Simulation summary

gaseous PtMe3(OH), name: hydroxotrimethylplatinum by G0W0@ωB97X-D3(BJ)//ωB97X-D3(BJ) (remark: not checked against measurements) => electron binding energy of occupied level 13, numbered downward from the highest with degenerate levels taken together 15.9 eV, electron binding energy of occupied level 14, numbered downward from the highest with degenerate levels taken together 21.8 eV, electron binding energy of occupied level 15, numbered downward from the highest with degenerate levels taken together 22.4 eV, electron binding energy of occupied level 16, numbered downward from the highest with degenerate levels taken together 22.9 eV, electron binding energy of occupied level 17, numbered downward from the highest with degenerate levels taken together 28.8 eV
cubic Nb (niobium) in Im-3m, Li hopping between interstitial positions by r2SCAN (remark: not checked against measurements; too small to resolve in some methods; activation energies built on it missed their lab check) => 3D migration barrier 0.02 eV
bare Ag(111), etch step CCl4(g) → CCl3 (on 1 Ag) + Cl (on 3 Ag) (CCl4 breaking its C-Cl bond), 1.15 nm² cell by rev-vdW-DF2//r²SCAN+rVV10 (remark: not checked against measurements) => E(TS) − E(adsorbed state) 0.21 eV, TS energy relative to separated reactants -0.16 eV, reverse barrier 1.15 eV, overall activation barrier (maximum energy increase from any state to a subsequent one) 0.21 eV
P on Si's site with added H near the interface of pseudomorphic Si0.5Ge0.5 on Si(001), 3.4 Å into the Si from interface 1 by HSE06 (remark: one site in one model) => total spin magnetic moment (q = +1) 1 μB, maximum on-site spin moment from Hirshfeld partitioning, on P, charge state +1 0.30 μB
amorphous In-Ga-Zn oxide (In:Ga:Zn = 3:2:1), O atom (bonded to 2 In and 1 Ga at 1.84 to 2.11 Å), defect-free, quenched sample 5 by HSE06 on r²SCAN geometries (remark: such values missed their lab check; a learned potential made the glass) => ¹⁷O C_Q 5.40 MHz
polar orthorhombic (Pca21) HfO2 with Gd on 6.25% of the cation sites and compensating vacancies on 1.56% of the O sites, clamped to the polar phase's (111) plane at -1% biaxial strain, in its own lowest orientation, one quasi-random Hf30Gd2O63 cell by PBEsol (remark: not checked against measurements) => shortest cell edge in the pseudocubic setting 5.020 Å, length of the middle pseudocubic axis 5.067 Å, longest cell edge in the pseudocubic setting 5.219 Å
amorphous multicomponent oxide with In, Ga and Zn cations in a mole ratio of 2:1:3, Zn atom (bonded to 4 O; 2.98 Å from the defect) at interstitial H (charge -1; as a hydroxyl; nearest metals Zn at 2.5 Å, Ga at 2.7 Å, Zn at 2.7 Å, In at 2.9 Å and In at 2.9 Å) by LAK on r²SCAN geometries (remark: such values missed their lab check; a learned potential made the glass; it may ionize in a larger cell; metals trap two of the electrons, and in HSE06 such forms are almost never as stable as charge +1; includes a lasting rearrangement of the glass) => ⁶⁷Zn quadrupolar coupling constant C_Q 33.6 MHz
Au atom inserted into amorphous Cu50Zr50, initially placed in the largest voids and relaxed, averaged over sites by PBEsol on r²SCAN geometries (remark: not checked against measurements; a learned potential made the glass; other atoms move most in some hops) => solution energy at the transition state of the lowest-barrier hop (bulk Au reference) 0.23 eV
tetragonal Al3Ti (titanium trialuminide) in I4/mmm, freestanding 0.94-nm-diameter nanowire oriented along the [110] direction, D0₂₂ phase, 24 atoms per 1D unit cell, Al18Ti6 by PBEsol on rescaled r²SCAN geometries (remark: not checked against measurements) => E − E_bulk per atom at 0 K 0.793 eV/atom, excess energy per unit nominal surface area at 0 K 1.91 J m⁻²
pristine Ru(0001), C atom (bonded to 3 H and C, and to Ru of the surface) of intact adsorbed Ru(acac)3, adsorbate coverage of 0.63 per nm² by PBEsol ΔSCF on r²SCAN+rVV10 geometries (remark: its lab check passed, but had no case like this; partly dissociated, with a bond stretched by over 18%) => EB(C 1s) (EF = 0, calibrated to one experimental line) 284.90 eV
Bi_2 on clean NiAl(110), most stable cluster geometry obtained, surface reaction not included by r²SCAN+rVV10 (remark: this method missed its lab check) => Eb/n relative to isolated adatoms (positive = attractive) 0.10 eV, adatom detachment energy (one atom, final state an isolated adatom) 0.20 eV, Eb = (E_slab + n E_atom − E_cluster/slab)/n 3.46 eV
the reaction SiF2I2* → SiFI2* + F* on Si-terminated HfSi(210) (axes b < c < a) by RPBE//rev-vdW-DF2 (remark: an adsorbate has partly split; it probably has a faster way to split) => energy barrier for the surface reaction from the adsorbed initial state 0.74 eV
single Rh adatom on TiN(111), with a full layer of O in the places of the next N, and H on one O in three by r²SCAN+rVV10 (remark: a lower site may have been missed; the adatom is metastable, as it's lower once it enters or rearranges the surface; it has partly or wholly broken a bond of the surface; an idealized termination) => nearest H neighbor distance at the minimum-energy binding site 1.55 Å, vertical distance above the outermost atom of the clean surface, at the minimum-energy site 0.10 Å, atoms-in-molecules (AIM) charge at the lowest-energy site 0.45 e, absolute Hirshfeld spin moment of the adatom at its most stable site 0.00 μB
the intermediate in the aqueous cleavage of the Si-C bond of SiF3-CH2Cl (a cluster model of a low-k film, as made or after a plasma) by HF, 3 further explicit waters, etchant at 1 mol/L, associative path; at this point: adduct by ωB97M-V/SMD//B3LYP-D4 => Wiberg bond order between the central Si and the leaving C 0.69, IAO net charge q(Si) of the central atom 1.90 e, intrinsic atomic orbital (IAO) charge of the departing carbon -0.68 e, Wiberg bond index (WBI) for the new Si-O bond 0.32
c-silicon, W_Si, charge -1, spin 1/2, about D2d symmetry, nucleus: W with 4 Si at 2.41 Å, part of the defect and with the most spin by HSE06 (remark: transition-metal guests' couplings missed their lab check; much of the isotropic part may be the PAW potential's error; the PAW potential made test molecules' isotropic parts too large; the orbital term is left out, and may be large; the isotropic part lacks core polarization; in a test radical the isotropic part was over 25% off the all-electron value) => smallest-magnitude principal value of A(¹⁸³W) -13.0 MHz, intermediate-magnitude principal value of A(¹⁸³W) -58.5 MHz, largest-magnitude principal value of the ¹⁸³W hyperfine tensor -58.5 MHz
MgAl2O4 spinel in Fd-3m, Se on O's site, with the pure elements as reservoirs by rev-vdW-DF2 with HSE06 band edges (remark: not checked against measurements) => defect formation energy at mid-gap 7.04 eV, q minimizing the formation energy E_f(q) at EF = Eg/2 above the VBM 0.00 e
amorphous multicomponent oxide with In, Ga and Zn cations in a mole ratio of 2:1:2, In atom (bonded to 5 O; 3.66 Å from the defect) at interstitial H (charge +1; as a hydroxyl; nearest metals Ga at 2.4 Å, Zn at 2.4 Å, Ga at 2.9 Å, Zn at 3.0 Å and In at 3.3 Å) by r2SCAN (remark: not checked against measurements; a learned potential made the glass; without the cell's charged background, about 0.2 eV higher per unit of positive charge; with the core hole its sign may differ) => initial-state ΔBE(In 1s) vs. the In mean in the defect-free film 0.38 eV, ΔEB(In 1s, initial state) with respect to the same site in the defect-free cell 0.07 eV
α-quartz SiO2 in P3221, B on Si's site next to P on Si's site, net spin 1 μB at charge -1 and 0 μB at charge -2, in a metastable form at charge -2 by HISS (remark: one charge is never the lowest (negative U); the pair isn't bound at some charges; this method missed its lab check) => (-2/-1) double acceptor level above the valence band 7.20 eV, (-2/-1) double acceptor level below the conduction band 1.78 eV
one NO molecule on freestanding 1H-MoS2 monolayer with a Mo-centred vacancy complex that removes all six bonded S, at the equilibrium physisorption geometry by HSE06-D3(BJ) on r²SCAN+rVV10 geometries (remark: the molecule can also react with the sheet) => total spin magnetic moment 7 μB, magnitude of the largest atomic moment opposing the main one, in its PAW sphere 0.22 μB, largest absolute atomic moment inside the PAW augmentation sphere 1.11 μB, calculated zone-center energy gap in a periodic sheet of 74 atoms 0.68 eV
low-density non-crystalline InGaZnO4 (mass density 5.53 g/cm³), O atom (of a hydroxyl; neighbours Ga at 1.92 Å (which has 5 O), Zn at 2.09 Å (4 O), Zn at 2.13 Å (4 O); H at 0.979 Å; 0.98 Å from the defect) at interstitial H (charge +1; as a hydroxyl; nearest metals Zn at 2.4 Å, Zn at 2.4 Å, Zn at 2.4 Å, Ga at 2.4 Å and In at 2.7 Å) by r²SCAN with a full core hole (remark: such values missed their lab check; a learned potential made the glass) => O K-edge XAS onset shift vs. the same atom in the defect-free structure 1.70 eV, O K-edge absorption centroid shift relative to the same atom without the defect 0.73 eV
a single Mg adatom on monolayer WSe2 by rev-vdW-DF2 (remark: the same calculation in r2SCAN+rVV10 missed its lab check on metal adatoms) => adatom binding energy relative to the free atom (negative = bound) -0.262 eV
ordered Hf0.5Zr0.5O2 in Pc, N_O-W_Hf associate, polar orthorhombic phase, Hf and Zr in alternate (001) planes, charge 0, spin 1/2, on the O site with 2 Hf and 1 Zr at a mean 2.11 Å, about C1 symmetry, nucleus: N with 1 W at 1.77 Å, 1 Hf at 2.26 Å and 1 Zr at 2.33 Å, part of the defect, 1.77 Å from the atom with the most spin by HSE06 => l = 1 component of the spin population in the atom's PAW sphere -0.044 electrons
clean m-ZrO2(-111), C atom (bonded to H and 2 C; one of 4 alike) of intact adsorbed MgCp2, adsorbate coverage of 0.75 per nm² by r²SCAN ΔSCF on r²SCAN+rVV10 geometries (remark: not checked against measurements; partly dissociated, with a bond stretched by over 18%) => ΔEB(C 1s) relative to C bound to H, 2 C and Mg in the free Mg(C5H5)2 molecule -0.91 eV, C 1s initial-state shift with respect to C bound to H, 2 C and Mg in the gas-phase MgCp2 molecule 0.51 eV, final-state component of the C 1s core-level shift (CLS) vs. C bonded to H, 2 C and Mg in gas-phase magnesocene -1.42 eV
amorphous multicomponent oxide with In, Ga and Zn cations in a mole ratio of 1:3:2, O atom (bonded to 2 Ga and 1 Zn; 2.79 Å from the defect) at an O vacancy (charge +2; the missing O was bonded to 1 In and 2 Ga; nearest metals Ga at 2.4 Å, In at 2.5 Å, Ga at 2.5 Å, Zn at 2.9 Å and Zn at 3.3 Å) by HSE06 on r²SCAN geometries (remark: such values missed their lab check; a learned potential made the glass) => ¹⁷O C_Q 4.05 MHz
tetragonal ZrSiO4 (zirconium silicate) in I4_1/amd, F_O-N_O associate, charge +1, spin 1/2, about Cs symmetry, nucleus: Zr with 6 O at 2.05 to 2.25 Å, 1 N at 2.30 Å and 1 F at 2.34 Å, 2.3 Å from the atom with the most spin by PBEsol on HSE06 geometries (remark: the isotropic part lacks core polarization) => ⁹¹Zr dipolar hyperfine term T (A∥ = a_iso + 2T) 0.50 MHz
adsorbed Al(C2H5)3 on an Al3Sc(111) surface terminated by aluminum and scandium and already carrying 2.5 acetylacetonate ligands per square nanometer, 2.03 nm² cell, acac: acetylacetonate by RPBE//rev-vdW-DF2 (remark: the same calculation in rev-vdW-DF2 missed its lab check on clean surfaces; the clean surface's cell may differ in width) => change in adsorption energy relative to the clean surface (positive = weaker binding) 1.17 eV
pristine Al(111), ordered monolayer of the carboxylic acid C7H6O2 (R-COOH → RCOO* + ½ H2, R = phenyl), molecular coverage 4.15 nm⁻², 2 per periodic cell by optB88-vdW on rev-vdW-DF2 geometries (remark: not checked against measurements; a thicker slab binds a little more weakly) => reaction energy per molecule relative to the uncoated surface and gas-phase molecules (negative = favorable) -2.40 eV
the aqueous cleavage of the Ge-N bond of GeF3-NH2 (a cluster model of the oxidised surface of a nitride of Ge) by HF, 3 further explicit waters, etchant at 1 mol/L, associative path by r²SCAN-D4/SMD//B3LYP-D4 (remark: this method missed its lab check) => free energy of activation ΔG_act (25 °C, max. rise from reactants or any prior minimum) 88.9 kJ mol⁻¹, decadic logarithm of the Eyring–Polanyi rate per bond in s⁻¹ at 25 °C with etchant at 1 mol dm⁻³ -2.8
cubic CoSi2 (cobalt disilicide) in Fm-3m, cleavage along a (111) plane doped with Ge at Si sites, fluorite lattice, Ge sheet at 2.05 per nm² = 1 per 4 2D primitive cells, neutral cell, interplanar spacing at the cut 1.53 Å, Si termination on both cleaved faces by r2SCAN (remark: not checked against measurements) => change in the work of rigid separation from the pure host value, per germanium atom -0.75 eV, critical cleavage stress σc for rigid separation 28.6 GPa, relative change in cohesive strength (peak traction) vs. the pure crystal -6.9 %
cubic Ta (tantalum) in Im-3m, Pd hopping between interstitial positions by PBEsol on r²SCAN geometries (remark: not checked against measurements) => solution energy at the highest saddle point, relative to bulk Pd 3.75 eV
amorphous In-Ga oxide (In:Ga = 1:5), O atom (neighbours Ga at 1.86 Å (which has 4 O), Ga at 1.91 Å (4 O), Ga at 2.03 Å (4 O); 1.69 Å from the defect) at an O vacancy (charge +2; the missing O was bonded to 3 Ga; nearest metals Ga at 2.2 Å, Ga at 2.3 Å, Ga at 2.3 Å, Ga at 3.4 Å and In at 3.4 Å), 1 eV broadening, energy scale calibrated to ZnO's measured peak by LAK with a full core hole on r²SCAN geometries (remark: such values missed their lab check; a learned potential made the glass) => rising-edge energy at 0.25 Mb in the O K-edge absorption spectrum 532.68 eV, intensity-weighted mean energy of the O K-edge absorption (528–548 eV) 538.53 eV, O K-edge NEXAFS peak position (1st of 2) 533.8 eV, energy of the 2nd of 2 peaks in the O K-edge XANES 545.3 eV
single adatom of W on Cu(111) with one quarter of its top-layer sites taken by Si by r²SCAN+rVV10 (remark: this method missed its lab check on metal adatoms; functionals disagree on its spin; the added element's arrangement is assumed) => adatom binding energy relative to the free atom (negative = bound) -3.383 eV